Computed values

interstitial H in amorphous InGaZnO4 of low density (4.75 g/cm³), 168-atom sample no. 1, Fermi level at the conduction band minimum, against ½H2 by DD-PBE0 (remark: a learned potential made the glass; the activation energy is too high, to judge by measurements) => formation energy of the most stable site plus percolation barrier for migration, charge +1 1.11 eV